{"compound": "β-Ga2O3/β-AlGaO3 on β-Al0.5Ga1.5O3(−201)", "method": "a dielectric-dependent hybrid + spin-orbit coupling", "remark": "this method failed a lab check: barrier for holes", "valence band offset E_v(β-Ga2O3) − E_v(β-AlGaO3) [eV]": 0.196}